Computed values

Calculations on CsKH2I4 (space group I422) (at 2 GPa) with CHGNet 0.3.0 (machine-learned potential) yield a cell volume per atom of 34 Å^3/atom.
Calculations on Ge7C (space group Amm2) (+0.8% biaxial strain in the (001) plane) with r2SCAN yield a cell volume per atom of 20 Å^3/atom.